First-principles data

ordered Hf₀.₅Zr₀.₅SeTe (P3m1, No. 156)
functional: PBE+D3(BJ)
electronic DOS in a window of about ±0.4 eV centered on the Fermi energy: 0.239 states/eV per atom

In₂AlBSb₄ (Pmm2, No. 25)
functional: SCAN
cell volume per atom: 28.7 Å^3/atom

BaZrO₃ (Cmmm, No. 65), neutral Ba monovacancy (V_Ba), biaxial ε∥ = +0.8% on (110), 30 atoms/cell
functional: LDA
remark: doubtful
total spin magnetic moment of the cell: 0.226 Bohr magnetons
maximum site-projected spin moment: 0.019 Bohr magnetons

TiSiN₂S (Cm, No. 8)
functional: LDA
remark: doubtful: it includes the strain energy of another functional's geometry
formation energy: -1.33 eV/atom

Nb₄CN₂ (I4̄m2, No. 119), P at the N position (P_N) (site 2 of 2), substituted fraction x = 1/10
functional: GGA-PBEsol
electronic DOS in a window of about ±0.4 eV centered on the Fermi energy: 0.467 states/eV per atom

ordered In₀.₅Al₀.₅As₀.₅Sb₀.₅ (P3m1, No. 156), Sn at the Sb position (Sn_Sb), substituted fraction x = 1/9
functional: LDA
lattice parameter along the a axis: 4.237 Å
c lattice constant: 7.136 Å
average nearest-neighbor distance at the 4-coordinate dopant site: 2.669 Å
atomic volume change ΔΩ/Ω0: -0.404 %

ordered Ge₁.₅Si₁.₅N₄ (P6̄, No. 174), neutral Si monovacancy (V_Si), 28-site supercell, all Δμ = 0 relative to the elemental phases
functional: rSCAN
remark: doubtful: it includes the strain energy of another functional's geometry
formation energy: 11.98 eV

Li4NCl (R-3m), (11-20) surface, 3.6 Å film
functional: GGA-PBEsol
average nearest-neighbor distance ⟨dNN⟩: 1.953 Å
film thickness measured between the outermost atomic centers: 2.126 Å
minimum interatomic distance: 1.866 Å

In4GaP3As2 (R3m), (11-20) surface, 8.3 Å film
functional: LAK
CBM depth below vacuum: 3.75 eV

TiO2-II (Pbcn), neutral Li interstitial, 24-atom cell
functional: r²SCAN
total spin magnetic moment of the cell: 1 Bohr magnetons
maximum site-projected spin moment: 0.145 Bohr magnetons

(112̄0)-oriented Mg₃SSeTe surface (P3m1, No. 156), 4.2 Å thick film
functional: r²SCAN
CBM depth below vacuum: 2.89 eV

(112̄0)-oriented Al₂NP surface (P3m1, No. 156), 7.0 Å thick film
functional: GGA-PBE
CBM depth below vacuum: 3.79 eV

In2GaAlAs4 (Pmm2)
functional: PBE+D3(BJ)
cell volume per atom: 26.0 Å^3/atom

(1 0 1)-oriented FeO surface (P4₂/mmc, No. 131), 7.4 Å thick film
functional: r²SCAN
remark: not the ground state
net magnetic moment μ: 1.92 μ_B/atom

ZrN (P6₃/mmc, No. 194), neutral N monovacancy (V_N), Zr-rich chemical potentials, 36 atoms per supercell, biaxial ε∥ = +0.8% in (0001)
functional: PET-OMAD-S (machine-learned potential)
formation energy: -0.65 eV

K3P (P63/mmc)
functional: PBE+D3
remark: doubtful: it includes the strain energy of another functional's geometry
formation energy: -0.27 eV/atom

Cu₂CaO₂ (I4₁/amd, No. 141), N at the O position (N_O), N doping level: 25%
functional: PBEsol+U
total spin magnetic moment of the cell: 0.991 Bohr magnetons
maximum site-projected spin moment: 0.206 Bohr magnetons

ordered Ta₀.₅Nb₀.₅SiC₂ (P3m1, No. 156)
functional: GGA-PBEsol
electronic DOS in a window of about ±0.4 eV centered on the Fermi energy: 0.369 states/eV per atom

SnGeO4 (I41/a), (001) surface, 10.7 Å film
functional: r²SCAN
ionization energy: 8.19 eV

(112̄0)-oriented PbCdTe₂ surface (R3̄m, No. 166), 9.0 Å thick film
functional: GGA-PBEsol
surface energy σ: 0.29 J/m²

(1 1 0)-oriented CdTe surface, 7.0 Å thick film
functional: GGA-PBE
computed minimum direct energy gap: 1.456 eV
lab value: bulk CdTe (zinc blende, F-43m): band gap = 1.5 eV

double perovskite Cs2AgInBr6 (Fm-3m), neutral In vacancy, 40-atom cell
functional: r²SCAN
average displacement of first-nearest-neighbor atoms away from the defect site: 0.289 Å
maximum change in position of a host atom: 0.289 Å

4H-ZnS (P63mc), neutral S vacancy (site 2 of 2), 32-atom cell
functional: HSE06@PBE
computed maximum bandgap in the neighbourhood of the Fermi energy: 2.208 eV
computed gap between the highest occupied and lowest unoccupied levels: 2.208 eV
lab value: undoped ZnS (4H, P63mc): band gap = 3.85 eV

Ti3NbCN3 (R3m), (11-20) surface, 6.0 Å film
functional: r²SCAN
WF: 3.42 eV